Crystal & Symmetry & Theory & Highest zone-centre vibration of the computed cell [cm⁻¹] & Energy relative to the C2/m order [meV/atom] \\
\hline
TiNb$_2$N$_3$ & No. 15 & PET-MAD-S 1.6 (machine-learned potential) & 572.5 & 8.142 \\